Simulation summary

At the PBEsol+DMFT level, a neutral O vacancy in Ag2CrO2 [P-3m1] (35-atom cell) shows a largest persistent d-electron local moment in the paramagnet of 3.053 μ_B and a max. d-shell μ_inst of 3.216 μ_B. According to HSE06, an aluminum dopant on a tin site (next to 2 Ag, 6 Cu and 4 Ni) in Sn3Cu4AgNi4 [Cm, monoclinic] (sublattice concentration 1/9) has a near-Fermi-level density of states (DOS, window half-width ≈ 0.4 eV) of 0.319 states/eV per atom.